DFT (PBEsol) predicts that the Σ97 (5 5 12)[1-10] symmetric tilt grain boundary in bcc W (remark: not checked against measurements) has a W_sep (work of separation) of 5.87 J/m^2. r2SCAN meta-GGA predicts that the Σ31 (651)[-111] symmetric tilt grain boundary in bcc Mo (remark: not checked against measurements) has a W_sep (work of separation) of 4.57 J/m^2. RPBE predicts that the Σ19 (116)[1-10] symmetric tilt grain boundary in fcc Cu (remark: not checked against measurements; a lower structure may exist; the work of separation may be too high; may not be converged; the cut leaves faces that lie above the crystal's plain ones; may depend on the cell's size) has a W_sep (work of separation) of 2.17 J/m^2.